{"formula": "clean (110) surface of tungsten", "case": "reaction Mo(NMe2)4 → Mo(NMe2)3* + NMe2* (Mo(NMe2)4 = tetrakis(dimethylamido)molybdenum) at a full inhibitor layer of butanethiol (bound by BuSH → C4H9* + S* + ½ H2; 2.7 per nm²), less one molecule per cell,, 1.48 nm² periodic slab, gas held at 10 Pa", "xc": "transition-state theory on r²SCAN+rVV10", "remark": "not checked against measurements; from a constrained structure, not a true saddle; the inhibitors move aside, over an unknown barrier; the top may be a constrained point on the way into the layer; with estimated vibrations", "log10(ν / s⁻¹) of the reaction out of the adsorbed state at 250 °C": 9.0, "log10(k/s⁻¹) from the adsorbed state at 250 °C": 0.1}
{"formula": "amorphous MoO3 with an OH density of 4.1 nm⁻², as a model of native Mo oxide", "case": "reaction O-H* + Hf(NMe2)4 → O-Hf(NMe2)3* + HNMe2 (Hf(NMe2)4 = tetrakis(dimethylamido)hafnium) at a full inhibitor layer of acetic acid (bound by AcOH + OH* → C2H3O2* + H2O; 4.1 per nm²), less one molecule per cell,, 1.46 nm² supercell", "xc": "rev-vdW-DF2//r²SCAN+rVV10", "remark": "not checked against measurements; a structure isn't fully relaxed; from a constrained structure, not a true saddle; one patch of a glass that a learned potential made; the reference layer relaxed to a lower form; the true top may be higher", "apparent barrier (transition state vs. separated reactants) [eV]": -1.18}
{"formula": "vacancy-compensated Pb-doped HfO2 (monoclinic, P21/c) with 3.12% Pb on cation sites and 1.56% vacancies on O sites", "case": "unstressed, disorder represented by a single Hf31PbO63 quasirandom cell", "xc": "r²SCAN+rVV10", "remark": "not checked against measurements", "arithmetic mean of the Voigt and Reuss bulk moduli [GPa]": 173, "GH [GPa]": 99}
{"formula": "HfSiO4", "sg": "I41/amd", "case": "P on Si's site, charge 0, spin 1/2, about C2 symmetry, nucleus: Hf with 8 O at 2.11 to 2.27 Å, 3.5 Å from the atom with the most spin, mean of 2 alike", "xc": "r²SCAN on HSE06 geometries", "remark": "this charge is never the stable one", "∫(ρ↑ − ρ↓) dV over the atom's Voronoi cell [electrons]": 0.009}
{"formula": "Ta-doped 2H-MoS2 monolayer (free-standing) with Ta replacing Mo and a neighbouring adsorbed H atom", "xc": "rev-vdW-DF2", "remark": "the same atoms are lower as another defect; not checked against measurements", "formation energy when neutral (from bcc Ta, H2 gas and bcc Mo) [eV]": -0.02}
{"formula": "monoclinic ZrO2", "case": "Ru_Zr, net spin moment: 0 μB for charge -2, 1 μB for charge -3", "xc": "r2SCAN", "remark": "one charge is never the lowest (negative U); one charge would lose its carrier to a band; this method missed its lab check", "E(2-/3-) - E_VBM [eV]": 4.18, "E_CBM - E(2-/3-) [eV]": -0.02}
{"formula": "gaseous Ta(NEt)Cl3⁻", "case": "doublet, anion of: trichloro(ethylimido)tantalum", "xc": "ωB97X-D3(BJ)", "∠(Cl–Ta–N)_max [°]": 113}
{"formula": "TiN(111), with a full layer of O in the places of the next N, and H on one O in three", "case": "surface O atom (bonded to 3 Ti; accepting an H bond from N; 0.1 Å below the adsorbate-free surface's top heavy atom) beside reacted BuNH2 (turned into C4H12N (with H from the slab, with no bond to the surface)), coverage 1.08 per nm²", "xc": "r²SCAN ΔSCF on r²SCAN+rVV10 geometries", "remark": "its lab check passed, but had no case like this; an idealized termination; other products may be lower; the hole is probably overscreened in this small cell", "O 1s binding energy (referenced to the Fermi level, calibrated to one measured line) [eV]": 530.41}
{"formula": "InGaZnO4 (amorphous)", "case": "O atom (bonded to 1 In and 2 Ga; to 1 In, 2 Ga and 1 Zn without the defect; 2.83 Å from the defect) at an O vacancy (charge 0; the missing O was bonded to 1 In, 1 Ga and 1 Zn; nearest metals Zn at 1.6 Å, Ga at 1.9 Å, In at 1.9 Å, Ga at 2.6 Å and Ga at 3.0 Å)", "xc": "r2SCAN", "remark": "such values missed their lab check; a learned potential made the glass", "¹⁷O quadrupole coupling C_Q (eQV_zz/h) [MHz]": 4.48, "EFG asymmetry parameter η": 0.59}
{"formula": "surface reaction CH2C(CH2)NH2* → CH2C(CH2)NH* + H* on the Ni-terminated δ-Ni2Si(100) surface (axes b < a < c)", "xc": "r²SCAN+rVV10//rev-vdW-DF2", "remark": "not checked against measurements", "reaction energy for separately adsorbed reactants and products [eV]": 0.48}
{"formula": "NF3 on α-cristobalite SiO2 (101) with 4.9 CH3 groups bonded to Si per square nanometre", "case": "molecular adsorbate, areal density 0.61 nm⁻²", "xc": "r²SCAN+rVV10", "remark": "at best metastable, as a reacted form is lower in r2SCAN+rVV10", "deformation energy of the substrate [eV]": 0.02, "deformation energy of the adsorbate [eV]": 0.00, "interaction energy of the deformed adsorbate and surface [eV]": -0.22, "non-local dispersion part of the adsorption energy [eV]": -0.15, "adsorption-induced change in zero-point energy [eV]": 0.02, "highest-frequency harmonic mode of the adsorbate [1/cm]": 1037}
{"formula": "aqueous conversion of [Ti(C5HF6O2)(OH)3(H2O)] (distorted octahedral, singlet, ligand bound by 2 carbonyl O) to [TiO(C5HF6O2)(OH)(H2O)] (square pyramidal, singlet, ligand bound by 2 carbonyl O)", "case": "balanced by liquid water; ligand, in any protonation state: hexafluoroacetylacetonate", "xc": "ωB97M-V/SMD//B3LYP-D4 with no outer waters", "remark": "not checked against measurements", "standard Gibbs free energy change at 25 °C [kJ mol⁻¹]": 18.4}
{"formula": "Si(CH3)3(OH)* dissociation into Si(CH3)3* and OH* on Mo(110)", "xc": "harmonic transition-state theory on RPBE//rev-vdW-DF2", "log10(kf/s⁻¹) at 200 °C": 0.5, "log10(kf/s⁻¹) at 300 °C": 2.3, "log10(kf/s⁻¹) at 400 °C": 3.5, "log₁₀(k_−1/s⁻¹), reverse step, per site with θ = 1 for each reacting adsorbate, T = 300 °C": 2.2, "log10 of the reactive uptake coefficient per gas-surface collision at T = 300 °C": -13.6}
{"formula": "t-phase Hf0.5Zr0.5O2 (P42/nmc) with 12.5% La (cation-site basis) and 3.12% compensating O vacancies (O-site basis)", "case": "+2% biaxial strain relative to the polar phase's (111) plane, lowest-energy orientation for this phase, one Hf14Zr14La4O62 SQS cell", "xc": "r²SCAN+rVV10", "remark": "not checked against measurements; the tetragonal cell is distorted, and is tetragonal only on average", "minimum pseudocubic lattice parameter [angstrom]": 5.203, "intermediate pseudocubic lattice parameter [angstrom]": 5.206, "length of the longest pseudocubic cell edge [angstrom]": 5.211}
{"formula": "oxygen vacancy near the a-SiO2/a-InGaZnO4 interface (model 2)", "case": "site with 1 Si and 2 Zn neighbors in amorphous SiO2, 0.5 Å away from interface 2", "xc": "HSE06", "remark": "one site in one model; includes a wider rearrangement of the stack; not converged with the cell's size; this method missed its lab check; includes rebonding", "ΔQ between the relaxed geometries of charge states +2 and 0 [amu^½ Å]": 25.6}
{"formula": "Ni12Zr2P7", "sg": "No. 174", "case": "r2SCAN-relaxed structure", "xc": "HSE06", "mean Fermi velocity vF [×10⁵ m/s]": 3.18}
{"formula": "gas-phase dissociation HfCl4(SMe2)⁺ → HfCl3(SMe2)⁺ + Cl", "xc": "ωB97M-V//ωB97X-D3(BJ)", "remark": "not checked against measurements", "dissociation energy at 0 K [eV]": 1.88}
{"formula": "gas-phase dissociation Ta(NtBu)H3 → TaH3 + NtBu", "xc": "B2GP-PLYP-D3(BJ)//ωB97X-D3(BJ)", "remark": "not checked against measurements", "bond strength (BDE, 0 K) [eV]": 6.99}
{"formula": "Si(100)-(2×1) with coadsorbed NH2 and H (one pair per dimer, all NH2 along one edge of the dimer row)", "case": "band of the antisymmetric N-H stretch of NH2 bonded to Si (4 modes per cell) at the reacting site before the step N-H* + HfCl4 → N-HfCl3* + HCl, cell area 1.2 nm²", "xc": "r²SCAN+rVV10", "intensity-weighted mean harmonic frequency [1/cm]": 3568, "anharmonic wavenumber ν̃_anh (Morse approximation) [1/cm]": 3409, "harmonic wavenumber after deuteration (H → D) [1/cm]": 2629}
{"formula": "monoclinic HfO2", "sg": "No. 14", "case": "Ca_Hf, using elemental reference phases for the atomic chemical potentials", "xc": "HSE06", "remark": "a hybrid suits this metal reservoir poorly; not checked against measurements", "formation energy for EF in the middle of the band gap [eV]": 3.71, "energetically most favorable charge state, Fermi level halfway between VBM and CBM [e]": -2, "E_f(q = +2, EF = E_VBM) [eV]": 6.15, "E_f(q = +1, EF = E_VBM) [eV]": 6.21, "E_f(q = 0, EF = E_VBM) [eV]": 6.98, "E_f(q = -2, EF = E_VBM) [eV]": 9.39}
{"formula": "pristine copper (111) substrate", "case": "surface Cu atom (bonded to 9 Cu, and to Cl of the adsorbate; 0.1 Å above the adsorbate-free surface's top heavy atom; one of 6 alike) beside reacted GaCl3 (split into ClGa (on Cu) and 2 × Cl (on Cu)), surface coverage 1.14 nm⁻²", "xc": "RPBE ΔSCF on r²SCAN+rVV10 geometries", "remark": "its lab check passed, but had no case like this; other products may be lower", "Cu 2p3/2 binding energy (referenced to the Fermi level, calibrated to one measured line) [eV]": 932.57, "Cu 2p3/2 chemical shift referenced to the substrate's own Cu 2p3/2 line [eV]": -0.24}
{"formula": "t-phase Hf0.5Zr0.5O2 (P42/nmc) with 3.12% Ba (cation-site basis) and 1.56% compensating O vacancies (O-site basis)", "case": "-1% biaxial strain relative to the polar phase's (001) plane, lowest-energy orientation for this phase, one Zr16Hf15BaO63 SQS cell", "xc": "LDA", "remark": "not checked against measurements; the tetragonal cell is distorted, and is tetragonal only on average", "⟨ε∞⟩": 5.35}
{"formula": "AlRu", "sg": "No. 221", "case": "substrate-free layer, 0.63 nm thick, parallel to the (110) plane, 3 layers of atoms, upper face decorated with ordered fluorine adatoms (7.9 nm⁻²), J ∥ [001], T = 300 K", "xc": "r2SCAN", "remark": "not checked against measurements", "width-normalized ballistic conductance at ΔEF = -0.2 eV [G₀/nm]": 10.5, "width-normalized ballistic conductance at ΔEF = -0.1 eV [G₀/nm]": 8.69, "width-normalized ballistic conductance at ΔEF = +0.1 eV [G₀/nm]": 6.66, "width-normalized ballistic conductance at ΔEF = +0.2 eV [G₀/nm]": 6.67}
{"formula": "gas-phase dissociation NsBu2 → CH3CHNCH(CH3)CH2CH3 + C2H5", "case": "parent molecule: di-sec-butylaminyl radical", "xc": "PBE0-D3(BJ)//ωB97X-D3(BJ)", "remark": "not checked against measurements", "bond strength (BDE, 0 K) [eV]": 0.83}
{"formula": "pristine α-Al2O3(0001)", "case": "ordered monolayer of the phosphonic acid C10H6F17O3P (R-PO(OH)2 → RPO3H* + H*, R = 1H,1H,2H,2H-perfluorodecyl, H* on a surface anion), molecules packed at 2.56 per nm², 1 to a cell", "xc": "rev-vdW-DF2", "remark": "not checked against measurements; protons moved, so the layer isn't quite the equation's product; includes a rearrangement of the surface", "SAM formation energy per molecule vs the unfunctionalized surface and gas-phase precursor (negative if exothermic) [eV]": -4.84, "monolayer formation energy per unit area from the uncoated surface and the gas (negative if favourable) [eV/nm²]": -12.4}
{"formula": "isolated neutral Xe–W diatomic system", "case": "pair energy minus the sum of the isolated-atom energies, lowest state found", "xc": "scalar-relativistic r²SCAN", "remark": "not checked against measurements", "two-body interaction energy at 0.4 Å separation [eV]": 8534.9, "two-body interaction energy at 0.45 Å separation [eV]": 5908.7, "two-body interaction energy at 0.5 Å separation [eV]": 4231.0, "two-body interaction energy at 0.6 Å separation [eV]": 2329.7, "two-body interaction energy at 0.7 Å separation [eV]": 1341.1, "two-body interaction energy at 0.8 Å separation [eV]": 798.4}
{"formula": "amorphous HfO2 on amorphous InGaZnO4", "case": "O vacancy with added F (charge +1; 0.8 Å into the amorphous InGaZnO4 from the interface; nearest its centre are F at 0.0 Å, Zn at 2.0 Å and Ga at 2.1 Å) in a stack", "xc": "PBEsol on HSE06 geometries", "remark": "atoms' shifts narrowly missed their lab check; one small model of the interface; includes a wider rearrangement of the stack; atoms move off their sites", "initial-state O 1s BE shift due to the defect for the atom with the lower of 2 distinct values 2.9 Å from its center [eV]": -0.31, "initial-state ΔBE(O 1s) due to the defect (single atom, higher ΔBE of 2 site types 2.9 Å from defect center) [eV]": -0.22, "defect-induced O 1s core-level binding-energy shift without final-state effects, for an individual atom 3.1 Å from the defect centre [eV]": 0.17, "defect-induced O 1s core-level binding-energy shift without final-state effects, for an individual atom 3.2 Å from the defect centre [eV]": 0.24, "defect-induced In 3d core-level binding-energy shift without final-state effects, for an individual atom 3.4 Å from the defect centre [eV]": -0.06, "defect-induced O 1s core-level binding-energy shift without final-state effects, for an individual atom 3.5 Å from the defect centre [eV]": -0.47}
{"formula": "amorphous In-Ga-Zn oxide (In:Ga:Zn = 4:2:3)", "case": "In atom (with a share of the trapped electrons; neighbours O at 2.12, 2.23 and 2.30 Å; nearest metal In at 2.99 Å; 3.58 Å from the defect) at an O vacancy holding one H (charge -1; as H on metal; the missing O was bonded to 1 In, 1 Ga and 2 Zn; nearest metals Ga at 1.7 Å, Zn at 2.1 Å, In at 2.5 Å, Zn at 2.9 Å and Zn at 3.5 Å)", "xc": "r2SCAN", "remark": "such values missed their lab check, which had only other elements; a learned potential made the glass; it may ionize in a larger cell; metals trap two of the electrons, and in HSE06 such forms are almost never as stable as charge +1", "quadrupole coupling constant C_Q of ¹¹⁵In [MHz]": 297, "EFG asymmetry parameter η": 0.11}
{"formula": "polar Pca2₁ Hf0.5Zr0.5O2 containing Y on 6.25% of cation sites together with compensating O-site vacancies on 1.56% of O sites", "case": "+3% biaxial strain relative to the polar phase's (001) plane, lowest-energy orientation for this phase, one Hf15Zr15Y2O63 SQS cell", "xc": "r2SCAN", "remark": "not checked against measurements", "computed VBM–CBM gap (counting any defect levels) [eV]": 3.95}
{"formula": "amorphous Si3N4 with 4.3 NH2 and 4.3 NH per nm²", "case": "reaction [C5H9O2]* + HfCp(NMe2)3 → NMe2* + [C5H9O2]Hf(C5H5)(NMe2)2 (HfCp(NMe2)3 = (cyclopentadienyl)tris(dimethylamido)hafnium) at a full inhibitor layer of pivalic acid (bound by tBuCOOH + NH2* → C5H9O2* + NH3; 3.4 per nm²), 1.16 nm² cell, gas at 10 Pa", "xc": "transition-state theory on optB88-vdW//r²SCAN+rVV10", "remark": "not checked against measurements; from a constrained structure, not a true saddle; its edge-sharing tetrahedra may be unusually reactive; one patch of a glass that a learned potential made; other bonds change too; the final products' energy is unknown; the slab has a lower form; with estimated vibrations", "log10 of the site-normalized net reaction rate in s⁻¹ at 150 °C, with competing channels neglected": -72.7, "log10 of the site-normalized net reaction rate in s⁻¹ at 250 °C, with competing channels neglected": -59.6, "log10 of the site-normalized net reaction rate in s⁻¹ at 350 °C, with competing channels neglected": -50.7}
{"formula": "bare, unpassivated (101) surface of the anatase polymorph of TiO2", "case": "C atom (bonded to 3 H and O) of intact adsorbed MeOH, surface coverage 0.86 nm⁻²", "xc": "r²SCAN ΔSCF on r²SCAN+rVV10 geometries", "remark": "not checked against measurements", "C 1s binding energy shift relative to C bonded to 3 H and O in gas-phase methanol [eV]": -0.18, "initial-state part of the C 1s shift (relative to C bonded to 3 H and O in gaseous MeOH) [eV]": 1.22, "final-state (screening) part of the C 1s shift (relative to C bonded to 3 H and O in gaseous MeOH) [eV]": -1.40}
{"formula": "In-Ga-Zn oxide (amorphous, 1:1:2 metal atomic ratio)", "case": "O atom (bonded to 1 In, 1 Ga and 2 Zn; to 1 Ga and 2 Zn without the defect; 3.72 Å from the defect) at interstitial H (charge +1; as a hydroxyl; nearest metals Zn at 2.3 Å, Zn at 2.6 Å, Zn at 2.6 Å, In at 2.7 Å and In at 2.8 Å)", "xc": "LAK on r²SCAN geometries", "remark": "such values missed their lab check; a learned potential made the glass", "¹⁷O quadrupole coupling C_Q (eQV_zz/h) [MHz]": -2.60}